First-principles data

## Ir3Si2 in P-3m1, no. 164, (01-11) surface plane
r²SCAN results
E_surf: 2.28 J m⁻²

## NiBe in Pm-3m, (100) surface
r²SCAN results
E_surf: 2.80 J m⁻²

## La2AlN3 in C2/c, no. 15, (010) surface plane
r²SCAN results
E_surf: 1.04 J m⁻²

## Zr11Ge5O32 in P-4, no. 81, (001) surface plane
GGA-PBEsol results
E_surf: 1.18 J m⁻²

## Al5Ge in Cmmm, no. 65, (151) surface plane
r²SCAN results
E_surf: 0.81 J m⁻²

## Pt2GaO6 in P4_2/mnm, no. 136, (100) surface plane
GGA-PBEsol results
E_surf: 1.79 J m⁻²

## Sb11S18 in P1, no. 1, (01-1) surface plane
r2SCAN+rVV10 results
E_surf: 0.27 J m⁻²

## Ag2HgGeTeS3 in Cm, no. 8, (111) surface plane
r2SCAN+rVV10 results
E_surf: 0.41 J m⁻²

## Sn2GeO6 in Pbcn, no. 60, (121) surface plane
r2SCAN+rVV10 results
E_surf: 1.74 J m⁻²

## NiV2O6 in C2/m, no. 12, (001) surface plane
r2SCAN+U results
E_surf: 0.48 J m⁻²

## Ca4Fe14O25 in R32, no. 155, (0001) surface plane
r2SCAN+U results
remark: may be polar
E_surf: 1.34 J m⁻²

## AgCd3InTeSe4 in Cm, no. 8, (100) surface plane
r2SCAN+rVV10 results
E_surf: 0.50 J m⁻²

## GeSiB5 in C2, (31-1) surface
r²SCAN results
remark: may be polar
E_surf: 2.28 J m⁻²

## Ba2Th3CSb3 in P63/mcm, (0001) surface
r²SCAN results
E_surf: 0.57 J m⁻²

## Al2Te3 in Cc, (010) surface
r2SCAN+rVV10 results
remark: perhaps lowered by a distortion
E_surf: 0.53 J m⁻²

## TlTe2 in I4/mcm, no. 140, (110) surface plane
r²SCAN results
E_surf: 0.13 J m⁻²

## Ti3Fe5Ge2 in R-3m, no. 166, (10-14) surface plane, spin-restricted
r²SCAN results
remark: may be polar
E_surf: 3.17 J m⁻²

## Be3Nb2N4 in P6_3/mmc, no. 194, (10-10) surface plane
r²SCAN results
E_surf: 2.13 J m⁻²

## Ag2CdSiTeSe3 in Cm, no. 8, (001) surface plane
r²SCAN results
remark: may be polar
E_surf: 0.75 J m⁻²

## Sr8PtBi5 in I-4, no. 82, (301) surface plane
r2SCAN+rVV10 results
E_surf: 0.64 J m⁻²

## LiAg23RuSb7O32 in C2, no. 5, (110) surface plane
r²SCAN results
remark: may be polar
E_surf: 0.68 J m⁻²

## Mg2Cd14TeS15 in P4/mmm, no. 123, (100) surface plane
r²SCAN results
E_surf: 0.47 J m⁻²

## Zr2Ir in I4/mcm, (332) surface
r²SCAN results
E_surf: 1.94 J m⁻²

## LaTa2O6 in C2/m, no. 12, (10-1) surface plane
r²SCAN results
E_surf: 0.96 J m⁻²

## Li7CuCo8C32O32 in P-43m, no. 215, (110) surface plane, spin-restricted
r²SCAN results
E_surf: 0.17 J m⁻²

## InTe3 in P4/nmm, no. 129, (114) surface plane
r2SCAN+rVV10 results
E_surf: 0.34 J m⁻²

## Lu12Zr10O34(BO4)(PO4) in Cm, no. 8, (10-1) surface plane
r²SCAN results
E_surf: 1.20 J m⁻²

## Hf5Pt2In4 in Pnma, no. 62, (100) surface plane
r²SCAN results
E_surf: 1.67 J m⁻²

## Pt3Pb3Bi4 in P4/m, (112) surface
r²SCAN results
E_surf: 0.46 J m⁻²

## ZnZr4N3 in P63/mmc, (10-11) surface
r²SCAN results
E_surf: 1.89 J m⁻²

## ZrSe2 in P6_3/mmc, no. 194, (10-11) surface plane
r²SCAN results
remark: may be polar
E_surf: 0.63 J m⁻²

## Cs5RbPtTe2 in Amm2, no. 38, (140) surface plane
r2SCAN+rVV10 results
E_surf: 0.30 J m⁻²